manganese sulfide (MnS) (Fm-3m, No. 225), (001) slab, 12.4 Å film | LDA (remark: not the ground state) | surface energy per unit area: 0.65 J m⁻²
AlBN2 (Pmc21), Cd substituting for Al, 1 in 8 | PBE0 | theoretical largest eigenvalue gap in the neighborhood of the Fermi level: 4.096 eV | theoretical E_LUMO − E_HOMO: 1.222 eV | cell spin magnetic moment: 1 Bohr magnetons | maximum site-projected spin moment: 0.224 Bohr magnetons
CdI2-type manganese(II) iodide, free-standing 2D crystal, 3 layers | HSEsol (remark: not the ground state) | maximum site-projected spin moment: 4.518 Bohr magnetons
sphalerite-type cadmium selenide (110), 6.6 Å film | r2SCAN | mean nearest-neighbour distance: 2.604 Å | film thickness measured between the outermost atomic centers: 4.647 Å | shortest interatomic contact: 2.585 Å
MoWO6 (P21/m, No. 11) | optB88-vdW | theoretical largest eigenvalue gap in the neighborhood of the Fermi level: 0.976 eV | theoretical E_LUMO − E_HOMO: 0.976 eV
Sc2YN3 (I4/mmm, No. 139) | SevenNet-l3i5 (machine-learned potential) | formation energy from the elements: -1.81 eV per atom
Ti2ZrHf3N6 (Pm, No. 6), substitutional S on the N site (site 6 of 6), 1 in 12 | LDA | N(E) within ~0.4 eV of E_F: 0.366 states/eV per atom
Ru3Hf3As2P (P3, No. 143), substitutional Pb on the As site (next to 3 Hf and 6 Ru), 1 in 6 | PBEsol | N(E) within ~0.4 eV of E_F: 0.472 states/eV per atom
RuMo (11-20) (P-6m2, No. 187), 5.5 Å film | PBE | work function φ: 4.34 eV
alpha-alumina (0001), 8.8 Å film | PW91 (remark: doubtful: it includes the strain energy of another functional's geometry) | surface energy per unit area: 1.60 J m⁻² [expt.: Al2O3 (R-3c): mean surface energy 1 J/m² (from equilibrium with liquid nickel, sessile drop)]
TaZr2HfS8, substitutional Y on the Zr site (site 1 of 2) in a sheet, 1 in 4 | PBEsol | lattice parameter a: 6.233 Å | b-axis lattice constant: 7.168 Å | distance between the outermost atomic planes: 3.008 Å | average of the 6 shortest interatomic distances from the doping site: 2.671 Å | per-atom area change ΔA/A_0: 3.156 %
SiGe5 (100) (I-4m2, No. 119), 4.0 Å film, hydrogen-capped | HSE06@PBE | theoretical E_gap: 2.73 eV
hafnium germanate (HfGeO4) (Cmmm, No. 65), (100) slab, 9.7 Å film | PBEsol | ionisation energy: 7.68 eV
Cd3SSeTe (P3m1, No. 156), neutral vacancy on the Se sublattice, 24-atom cell | PBEsol | average outward movement of the atoms coordinating the defect site: -0.315 Å | max. displacement of host atoms: 1.078 Å
AlLiC (F-43m, No. 216) | LDA | theoretical E_gap: 0.80 eV
rock-salt niobium carbide | PBEsol | formation energy from the elements: -0.65 eV per atom [expt.: formation enthalpy -134.9 kJ/mol (298 K)]
AlInAs2 (Ima2, No. 46), neutral vacancy on the Al sublattice (site 2 of 2), 32-atom cell | HSE06 (remark: doubtful) | cell spin magnetic moment: 0.500 Bohr magnetons | maximum site-projected spin moment: 0.073 Bohr magnetons
GaScO3 (Pnma, No. 62) | HSEsol | theoretical E_gap: 6.08 eV
gallium arsenide (GaAs), (110)-oriented slab, about 10 Å thick | HSE06@PBE | ionisation energy: 5.31 eV
Nb4As3P (010) (Cm, No. 8), 6.8 Å film | PET-OMAD-S (machine-learned potential) | surface energy per unit area: 2.10 J m⁻²
Sn2SiGe3 (P3m1, No. 156), substitutional Al on the Sn site (next to 3 Ge and 1 Si), 1 in 8 | rev-vdW-DF2 (remark: doubtful: it includes the strain energy of another functional's geometry) | substitutional energy: -0.16 eV
titanium nitride (TiN), (110) slab, 8.9 Å film | revPBE | work function φ: 2.63 eV [expt.: TiN (Fm-3m): work function 3.74 eV (approximate value)]
TiHfN (Pmn21, No. 31) | PBE | N(E) within ~0.2 eV of E_F: 0.467 states/eV per atom
Pb2SSe (P3m1), (11-20) surface, 6.3 Å film | LDA | ionisation energy: 4.85 eV